r2SCAN+D3(BJ)-ATM run on ZnCuO2 in No. 156, F-on-O substitution (FO) (site 3 of 6), 1 in 18 finished: energy of substitution = -1.37 eV
SevenNet-0 (machine-learned potential) run on In2GaSb3 in P3m1, Pb substituting for In (site 1 of 2), 1 in 8 finished: energy of substitution = 0.47 eV
PET-OMat-S (machine-learned potential) run on PtSeTe in No. 164, Fe-on-Pt substitution (FePt) (next to 6 Te), 1 in 8 finished: energy of substitution = 0.83 eV
LDA run on NbP in No. 44, Se-on-P substitution (SeP) (site 1 of 2), under +0.75% of biaxial strain in the (100) plane, 1 in 18 (remark: doubtful: it includes the strain energy of another functional's geometry) finished: energy of substitution = 0.51 eV
PBE run on ordered Hf0.5Ti0.5Te2 in No. 164, Nb-on-Hf substitution (NbHf), 1 in 4 (remark: doubtful: it includes the strain energy of another functional's geometry) finished: energy of substitution = 1.49 eV
r2SCAN run on AgSbO3 in Fd-3m, Ge substituting for Sb, 1 in 8 finished: energy of substitution = 1.10 eV
PBEsol run on M'-YTaO4 in P2/c, Nb substituting for Ta, 1 in 4 finished: energy of substitution = 0.44 eV
PET-OMAD-S (machine-learned potential) run on ζ′-SnAu5 in No. 155, Al-on-Sn substitution (AlSn), 1 in 4 finished: energy of substitution = -0.71 eV
r2SCAN run on ordered RuGe0.5Si0.5 in No. 123, Al-on-Ge substitution (AlGe), 1 in 8 (remark: doubtful: it includes the strain energy of another functional's geometry) finished: energy of substitution = -1.56 eV
vdW-DF-cx run on Ti2TaVSi4 in Pmm2, Pb substituting for V, 1 in 4 (remark: doubtful: it includes the strain energy of another functional's geometry) finished: energy of substitution = 2.94 eV
PET-MAD-S 1.6 (machine-learned potential) run on PbCaS2 in No. 166, As-on-S substitution (AsS), 1 in 14 finished: energy of substitution = 2.13 eV
r2SCAN run on ordered Si0.5Ge0.5 in No. 1, Mn-on-Si substitution (MnSi) (site 5 of 5), 1 in 15 (remark: doubtful: the k-mesh, or the interpolation on it, may be too coarse) finished: energy of substitution = 1.51 eV
PET-MAD-S 1.6 (machine-learned potential) run on Cd2BeMg2Te5 in No. 8, S-on-Te substitution (STe) (site 3 of 5), 1 in 15 finished: energy of substitution = -0.89 eV
PBEsol run on ordered Ga0.25Al0.75As in No. 1, Si-on-Ga substitution (SiGa), 1 in 4 (remark: doubtful) finished: energy of substitution = 1.40 eV
r2SCAN run on ordered Si0.5Ge0.375Sn0.125 in No. 156, P-on-Sn substitution (PSn), 1 in 4 (remark: doubtful: it includes the strain energy of another functional's geometry) finished: energy of substitution = 0.03 eV
PET-OMAD-S (machine-learned potential) run on zinc-blende GaAs, Cd-on-Ga substitution (CdGa), 1 in 16 finished: energy of substitution = 0.91 eV